crystal	system	theory	remark	preferred charge state for a Fermi level at the valence band top of amorphous InGaZnO4 [e]	stable charge state with the Fermi level at the conduction band minimum of a-InGaZnO4 [e]
vacant O site near the boundary between non-crystalline SiO2 and non-crystalline InGaZnO4	6.3 Å into the amorphous InGaZnO4 from interface 2	TASK	one site in one model; shallow levels aren't counted; a lower structure may be missing	2	0.00